DFT results

PBE run on Zr2Hf2CN3 (R3m), (11-20) slab, slab thickness = 8.1 Å (remark: doubtful: it includes the strain energy of another functional's geometry) finished: surface formation energy = 2.94 J m-2
PBEsol run on GaN, (10-10) slab, slab thickness = 8.3 Å finished: surface formation energy = 1.75 J m-2
SevenNet-0 (machine-learned potential) run on Al2Ga3AsSb4 (Imm2), (100) slab, slab thickness = 4.3 Å finished: surface formation energy = 0.34 J m-2
PBE run on beta-Ge3N4, (0001) slab, slab thickness = 6.2 Å finished: surface formation energy = 1.85 J m-2
PBE run on InNi2Sb (Pmn2_1), (100) slab, slab thickness = 3.8 Å finished: surface formation energy = 0.82 J m-2
PBEsol run on MoSi2-type FeAl2 (I4/mmm), (100) surface, 7.4 Å film (remark: doubtful) finished: surface formation energy = 2.77 J m-2
LDA run on TaNbC2 (P-6m2), (11-20) surface, 7.3 Å film finished: surface formation energy = 2.70 J m-2
r2SCAN+D3(BJ) run on Al2GaP2As (Imm2), (010) slab, slab thickness = 7.8 Å finished: surface formation energy = 1.07 J m-2
r2SCAN run on TiN, (001) slab, slab thickness = 6.3 Å finished: surface formation energy = 1.47 J m-2
PBEsol run on Al2NP (R3m), (11-20) surface, 6.9 Å film finished: surface formation energy = 0.59 J m-2
PBE run on MoWSi4 (I4_1/amd), (001) slab, slab thickness = 3.9 Å (remark: doubtful: it includes the strain energy of another functional's geometry) finished: surface formation energy = 2.38 J m-2
PBE run on NiFeB2 (Pmn2_1), (010) slab, slab thickness = 15.6 Å (remark: doubtful) finished: surface formation energy = 2.39 J m-2